Calculated properties

1. pristine Mo(110), reaction MoO2Cl2 → MoO2Cl* + Cl* at a full inhibitor layer of 1,2,4-triazole (bound by triazole → C2H3N3*; 2.6 per nm²), less one molecule per cell,, 1.54 nm² cell: rev-vdW-DF2//r²SCAN+rVV10 (remark: not checked against measurements) reaction energy from the separated reactants to the adsorbed products -4.61 eV
2. pristine Ru(0001), reaction Hf(OtBu)4 → C16H35HfO4* + H* (by C-H scission; Hf(OtBu)4 = tetrakis(tert-butoxo)hafnium) at a full inhibitor layer of 3-hexyne (bound by hexyne → C6H9* + ½ H2; 3.2 per nm²), 1.57 nm² cell: rev-vdW-DF2//r²SCAN+rVV10 (remark: not checked against measurements; the inhibitors move aside, over an unknown barrier) reaction energy from the separated reactants to the adsorbed products 0.93 eV
3. model SiOCH: methylated a-SiO₂, 2.8 Si-CH₃ nm⁻², 1.4 OH nm⁻², reaction OH* + BuSH → SBu* + H2O (BuSH = butanethiol), 1.45 nm² cell: optB88-vdW//r²SCAN+rVV10 (remark: not checked against measurements; one patch of a glass that a learned potential made; the slab may have a lower form) reaction energy from the separated reactants to the adsorbed products -0.17 eV, net reaction energy with reactants and products at infinite separation 0.14 eV, energy cost of desorbing the volatile by-product 0.31 eV
4. reaction NiH(tmeda)Cl* + H* → Ni(tmeda)Cl* + H2* on Ni(111), tmeda: tetramethylethylenediamine: rev-vdW-DF2 (remark: this method puts whole depositions too far uphill) reaction energy at infinite separation of the adsorbed species 0.88 eV